Calculated properties

At the LAK ΔSCF on r2SCAN geometries level, a Ga atom (neighbours O at 1.88, 1.89, 1.93, 1.93 and 2.06 Å; nearest metal Zn at 2.96 Å; 2.49 Å from the defect) at interstitial H (charge +1; as a hydroxyl; nearest metals Ga at 2.3 Å, In at 2.5 Å, Ga at 2.5 Å, Zn at 2.6 Å and Ga at 2.7 Å) in amorphous InGaZnO4 (cooled at 270 K/ps) (remark: not checked against measurements; a learned potential made the glass; without the cell's charged background, about 0.2 eV higher per unit of positive charge) shows a Ga 2p XPS binding energy shift vs. the mean over Ga atoms in the defect-free film of 0.04 eV.

According to PBEsol ΔSCF on r2SCAN geometries, C on O's site next to a vacancy of O in beta-Ga2O3 (space group C2/m) (charge -2, on the O site with 3 Ga at 1.84 to 1.94 Å and the O site with 4 Ga at 1.87 to 2.07 Å, atom: Ga with 4 O at 1.92 to 2.28 Å and 1 C at 1.93 Å, 1.9 Å from the defect) (remark: such values missed their lab check, which had only other elements) has a Ga 2p BE shift referenced to the same crystallographic site in the pristine host of -1.26 eV and a Ga 2p BE shift referenced to the mean over Ga sites in the pristine host of -1.33 eV.

According to HSE06 ΔSCF on r2SCAN geometries, a Ga atom (neighbours O at 1.80, 1.84, 1.99 and 2.05 Å; H at 1.68 Å; nearest metal Ga at 2.79 Å; 1.68 Å from the defect) at an O vacancy holding one H (charge -1; as H on metal; the missing O was bonded to 4 Ga; nearest metals Ga at 1.7 Å, Ga at 2.0 Å, Ga at 2.2 Å, Ga at 2.2 Å and Ga at 3.3 Å) in amorphous InGaO_x (In/Ga = 1/2) (remark: not checked against measurements; a learned potential made the glass; it may ionize in a larger cell; metals trap two of the electrons, and in HSE06 such forms are almost never as stable as charge +1; without the cell's charged background, about 0.2 eV higher per unit of positive charge) has a Ga 2p XPS binding energy shift vs. the mean over Ga atoms in the defect-free film of 0.11 eV.

According to r2SCAN ΔSCF, a Ga atom (neighbours O at 1.81, 1.82 and 1.84 Å; H at 1.72 Å; nearest metal Zn at 2.94 Å; 1.72 Å from the defect) at an O vacancy holding one H (charge +1; as H on metal; the missing O was bonded to 1 In and 2 Ga; nearest metals Ga at 1.9 Å, Ga at 1.9 Å, In at 2.7 Å, Zn at 3.4 Å and In at 3.5 Å) in amorphous indium gallium zinc oxide with an atomic ratio of In:Ga:Zn = 1:3:2 (remark: not checked against measurements; a learned potential made the glass; without the cell's charged background, about 0.2 eV higher per unit of positive charge) has a Ga 2p XPS binding energy shift vs. the mean over Ga atoms in the defect-free film of 0.49 eV.

At the HSE06 ΔSCF on r2SCAN geometries level, a random atom in amorphous indium gallium zinc oxide with an atomic ratio of In:Ga:Zn = 1:1:2 (no defects introduced) (remark: not checked against measurements; a learned potential made the glass) shows a mean Ga 2p binding energy of 12 sites minus that of all Ga atoms in the defect-free film of -0.01 eV, a Ga 2p core-level shift (CLS) from the mean Ga 2p BE of the defect-free film, minimum across 12 sites of -0.43 eV, a shift in Ga 2p core-electron binding energy (ΔCEBE) from the Ga average of the film without defects, maximum of 12 sites of 0.42 eV, a dispersion (1 s.d.) of gallium 2p core-level shifts among 12 sites of 0.25 eV, an avg. ΔBE(Ga 2p) (8 sites bonded to 4 O, vs. mean Ga BE of the defect-free film) of -0.04 eV and an avg. ΔBE(Ga 2p) (4 sites bonded to 5 O, vs. mean Ga BE of the defect-free film) of 0.05 eV.

At the r2SCAN ΔSCF level, a Ga atom (neighbours O at 1.81, 1.84 and 1.85 Å; H at 1.63 Å; nearest metal Zn at 2.79 Å; 1.63 Å from the defect) at an O vacancy holding one H (charge +1; as H on metal; the missing O was bonded to 1 In, 1 Ga and 1 Zn; nearest metals Ga at 1.8 Å, In at 2.1 Å, Zn at 2.4 Å, In at 3.2 Å and Zn at 3.3 Å) in amorphous indium gallium zinc oxide with an atomic ratio of In:Ga:Zn = 4:2:3 (remark: not checked against measurements; a learned potential made the glass; without the cell's charged background, about 0.2 eV higher per unit of positive charge) shows a Ga 2p XPS binding energy shift vs. the mean over Ga atoms in the defect-free film of 0.54 eV.

At the HSE06 ΔSCF on r2SCAN geometries level, a Ga atom (with a share of the trapped electrons; neighbours O at 1.91, 1.99, 2.05 and 2.06 Å; nearest metal Ga at 2.51 Å; 1.42 Å from the defect) at an O vacancy (charge 0; the missing O was bonded to 3 Ga; nearest metals Ga at 1.4 Å, Ga at 1.6 Å, Ga at 2.1 Å, Ga at 2.8 Å and Ga at 3.4 Å) in amorphous In-Ga-Zn oxide (In:Ga:Zn = 1:4:1) (remark: not checked against measurements; a learned potential made the glass) shows a Ga 2p XPS binding energy shift vs. the mean over Ga atoms in the defect-free film of -0.43 eV.

According to HSE06 ΔSCF on r2SCAN geometries, a Ga atom (neighbours O at 1.83, 1.84, 1.86 and 1.92 Å; nearest metal Zn at 2.95 Å; 2.43 Å from the defect) at interstitial H (charge +1; as a hydroxyl; nearest metals Ga at 2.4 Å, Zn at 2.5 Å, Ga at 2.7 Å, Ga at 2.8 Å and Zn at 2.8 Å) in amorphous Ga-Zn oxide (Ga:Zn = 2:1) (remark: not checked against measurements; a learned potential made the glass; without the cell's charged background, about 0.2 eV higher per unit of positive charge) has a Ga 2p XPS binding energy shift vs. the mean over Ga atoms in the defect-free film of 0.65 eV.

At the HSE06 ΔSCF level, a Ga atom (bonded to 4 O at 1.84 to 1.88 Å; 6.5 Å into the amorphous In3GaZn2O8 from the interface) in a stack of a-HfO₂ on a-In₃GaZn₂O₈ (remark: atoms' shifts narrowly missed their lab check; one small model of the interface) shows a Ga 2p XPS peak shift towards higher binding energy from the average position inside the amorphous In₃GaZn₂O₈ of 0.02 eV.

According to r2SCAN ΔSCF on HSE06 geometries, a Ga atom (bonded to 4 O at 1.81 to 1.90 Å; 2.5 Å from the defect's centre; 3.3 Å into the amorphous In3GaZn2O8 from the interface) at an O vacancy (charge +2; 2.8 Å into the amorphous In3GaZn2O8 from the interface) in a stack of a-Al₂O₃ on a-In₃GaZn₂O₈ (remark: atoms' shifts narrowly missed their lab check; one small model of the interface; includes a wider rearrangement of the stack; atoms move off their sites) has a Ga 2p core-level shift (CLS) referenced to the same atom in the defect-free cell of -0.09 eV.

According to LAK ΔSCF on r2SCAN geometries, the nearest metal to an H on metal at an O vacancy holding one H (charge -1; with two electrons trapped on metals) in amorphous indium gallium zinc oxide with an atomic ratio of In:Ga:Zn = 2:3:1 (remark: not checked against measurements; a learned potential made the glass; without the cell's charged background, about 0.2 eV higher per unit of positive charge; most sites may ionize in a larger cell; some sites include a lasting rearrangement of the glass; most sites are probably less stable than at charge +1) has an avg. ΔBE(Ga 2p) (6 Ga sites, vs. mean Ga BE of the defect-free film) of -0.10 eV, a lower end of the range of Ga 2p binding-energy shifts ΔE_b at 6 Ga sites (zero at the Ga mean of the film without defects) of -0.45 eV and an E_b(Ga 2p, highest of 6 Ga sites) − E_b(Ga 2p, defect-free film mean) of 0.28 eV.

According to PBEsol ΔSCF on r2SCAN geometries, the Hᵢ–Vac_{Ga} center in GaN (charge -2, atom: Ga with 4 N at 1.86 to 2.00 Å, 3.1 Å from the defect) (remark: such values missed their lab check, which had only other elements) has a Ga 2p core-level binding energy shift from the defect-free crystal of -1.06 eV.

According to LAK ΔSCF on r2SCAN geometries, the nearest metal to an H on metal at an O vacancy holding one H (charge -1; with two electrons trapped on metals) in amorphous In-Ga oxide (In:Ga = 1:5) (remark: not checked against measurements; a learned potential made the glass; without the cell's charged background, about 0.2 eV higher per unit of positive charge; some sites include a lasting rearrangement of the glass; most sites are probably less stable than at charge +1) has an avg. ΔBE(Ga 2p) (6 Ga sites, vs. mean Ga BE of the defect-free film) of -0.14 eV, a lower end of the range of Ga 2p binding-energy shifts ΔE_b at 6 Ga sites (zero at the Ga mean of the film without defects) of -0.37 eV and an E_b(Ga 2p, highest of 6 Ga sites) − E_b(Ga 2p, defect-free film mean) of 0.16 eV.

At the HSE06 ΔSCF on r2SCAN geometries level, a Ga atom (neighbours O at 1.80, 1.82, 1.85 and 2.01 Å; nearest metal Zn at 2.87 Å; 2.4 Å from the defect) at interstitial H (charge +1; as a hydroxyl; nearest metals Ga at 2.4 Å, In at 2.6 Å, In at 2.6 Å, Zn at 2.7 Å and Zn at 2.9 Å) in amorphous indium gallium zinc oxide with an atomic ratio of In:Ga:Zn = 1:3:6 (remark: not checked against measurements; a learned potential made the glass; without the cell's charged background, about 0.2 eV higher per unit of positive charge) shows a Ga 2p XPS binding energy shift vs. the mean over Ga atoms in the defect-free film of 0.02 eV.

At the HSE06 ΔSCF on r2SCAN geometries level, the nearest metal to an H on metal at an O vacancy holding two H (charge 0) in amorphous In-Ga oxide (In:Ga = 3:1) (remark: not checked against measurements; a learned potential made the glass) shows an avg. ΔBE(Ga 2p) (6 Ga sites, vs. mean Ga BE of the defect-free film) of -0.17 eV, a lower end of the range of Ga 2p binding-energy shifts ΔE_b at 6 Ga sites (zero at the Ga mean of the film without defects) of -0.78 eV, an E_b(Ga 2p, highest of 6 Ga sites) − E_b(Ga 2p, defect-free film mean) of 0.15 eV and a 1-sigma scatter of the Ga 2p core-electron binding energy shift (ΔCEBE) across 6 sites where the atom concerned is gallium of 0.33 eV.

At the r2SCAN ΔSCF level, a Ga atom (with a share of the trapped electrons; neighbours O at 1.87, 1.90 and 1.92 Å; nearest metal Ga at 2.47 Å; 3.35 Å from the defect) at interstitial H (charge -1; as a hydroxyl; nearest metals Ga at 2.4 Å, Ga at 2.4 Å, Zn at 2.9 Å, Ga at 2.9 Å and Ga at 3.3 Å) in amorphous GaZnO_x (Ga/Zn = 5/1) (remark: not checked against measurements; a learned potential made the glass; metals trap two of the electrons, and in HSE06 such forms are almost never as stable as charge +1; without the cell's charged background, about 0.2 eV higher per unit of positive charge) shows a Ga 2p XPS binding energy shift vs. the mean over Ga atoms in the defect-free film of -0.51 eV.